First-principles data

- rutile GeO2 (No. 136), B-for-O substitution: DD-RSH-CAM (remark: the host's gap may be too wide) (3+/+) transition level above the valence band 4.03 eV, (3+/+) transition level below the conduction band 1.17 eV
- reaction Rh(acac)(cod)* → Rh(acac)* + cod* on Rh(111) precovered with 1.3 acac per nm², 1.57 nm² cell, acac: acetylacetonate, cod: 1,5-cyclooctadiene: RPBE//rev-vdW-DF2 apparent activation energy relative to the gas-phase reactant 3.62 eV
- monoclinic Ga2O3, Li-for-Ga substitution adjacent to a Si-for-Ga substitution, charge 0, spin 1/2, on the Ga site with 4 O at a mean 1.84 Å and the Ga site with 4 O at a mean 1.84 Å, about C1 symmetry, nucleus: Li with 4 O at 1.86 to 1.99 Å, part of the defect, 1.99 Å from the atom with the most spin: HSE06 ⁷Li isotropic hyperfine coupling constant -3.00 MHz, lithium-7 axial hyperfine parameter (A∥ − a_iso)/2 2.69 MHz, ⁷Li quadrupolar coupling constant C_Q 0.21 MHz, electric field gradient asymmetry parameter 0.87, integrated spin magnetization in the atom's Voronoi volume -0.004 electrons, net p-electron spin within the atom's projector augmented-wave sphere -0.001 electrons
- reaction Ru(cymene)(chd)* → Ru(cyclo[CH2CHCHCHCHCH])(cymene)* + H* on Ru(10-15) precovered with 0.6 cymene per nm², 1.69 nm² cell, chd: 1,3-cyclohexadiene, cymene: p-cymene: harmonic transition-state theory on RPBE//rev-vdW-DF2 (remark: an adsorbate's ring lies on the surface, and has nearly left its metal; it may split as it lands; the barrier may be far too high, as the path may not begin at the reactant's lowest pose; the layer rearranges into a higher form than its reference, and a lower one may exist; the search may have missed a lower arrangement of the layer; may be too fast, as any rise to the separated fragments isn't counted) lg(k_fwd/s⁻¹) at 200 °C 6.0, lg(k_fwd/s⁻¹) at 300 °C 7.3, lg(k_fwd/s⁻¹) at 400 °C 8.3